DFT results

Q: What does SevenNet-l3i5 (machine-learned potential) give for SnPbZrNbO6 (Imm2, no. 44) (uniaxial ε_[100] = +3%, ε_⊥ = 0)?
A: The energy relative to the unstrained structure is 7.320 meV atom⁻¹ and the applied uniaxial stress (σ > 0 for tension) is 5.232 GPa.